MgScNi (space group Cmcm)
functional: r2SCAN
calculated band gap: 0.00 eV

Ta2Fe (space group P-3m1), at 2.5 GPa
functional: LDA
calculated band gap: 0.00 eV

Ni5Sn (space group Cmmm)
functional: r2SCAN
lowest optical phonon at the zone centre (negative if imaginary): 137.1 cm⁻¹

Sc2ZnAl (space group P4/mmm), +3% biaxial strain in the (110) plane
functional: r2SCAN
strain normal to the (110) plane: -1.248 %

ScAl4N5 (space group I-4m2)
functional: PBEsol
energy of formation: -1.45 eV/atom

ZnAl2Te4 (space group I-4)
functional: r2SCAN
energy of formation: -0.58 eV/atom

InGa5Sb6 (space group R3)
functional: rMS-RPBEl
energy of formation: -0.12 eV/atom

niobium indium carbide (space group R3m)
functional: vdW-DF3-opt2
density of states within about 0.2 eV of the Fermi level: 0.430 states/eV per atom
mean Fermi velocity: 4.409 10⁵ m/s